When strontium zinc oxide (SrZnO2) in Pnma is calculated with HSE06 with spin-orbit coupling where it matters, at 300 K, the density of states effective mass for electrons m_de with the HSE06 hybrid functional is 0.35 m₀.
We ran HSE06 with spin-orbit coupling where it matters, at 300 K on Sn3Sc4O12 in P-1 (carriers: electrons) and found that its density of states effective mass for electrons m_de with the HSE06 hybrid functional is 0.45 m₀.
We ran HSE06 with spin-orbit coupling where it matters, at 300 K on stillwellite-type BaBAsO5 (carriers: electrons) and found that its density of states effective mass for electrons m_de with the HSE06 hybrid functional is 0.51 m₀.
We ran HSE06 with spin-orbit coupling where it matters, at 300 K on Ga2Mg3BaGe2O10ClF in P21 (carriers: electrons) and found that its density of states effective mass for electrons m_de with the HSE06 hybrid functional is 0.40 m₀.
When Y2Si3O9 in P63/mcm is calculated with HSE06 with spin-orbit coupling where it matters, at 300 K, the density of states effective mass for electrons m_de with the HSE06 hybrid functional is 0.57 m₀.
We ran HSE06 with spin-orbit coupling where it matters, at 300 K on 2H-YCuO2 in P63/mmc and found that its density of states effective mass for electrons m_de with the HSE06 hybrid functional is 1.78 m₀.
We ran HSE06 with spin-orbit coupling where it matters, at 300 K on Sr2AlPO8H4 in I-4 and found that its density of states effective mass for electrons m_de with the HSE06 hybrid functional is 0.46 m₀.